Calculated properties

Formula  System  Functional  Remark  ΔE vs. the same capacitor with a polar film [meV per formula unit]  two-interface and field contribution to the energy versus the polar capacitor [J m⁻²]
tetragonal P42/nmc Hf0.5Zr0.5O2 (100) film sandwiched between Ni(001) electrodes under short-circuit conditions  8 cation planes thick, ordered alloy, clamped to the polar phase's lattice, pseudocubic indices, fourfold axis in the plane along the polar phase's long axis, fcc Ni strained to fit the film, abrupt single-domain model  RPBE on r²SCAN+rVV10 geometries  not checked against measurements  77  0.13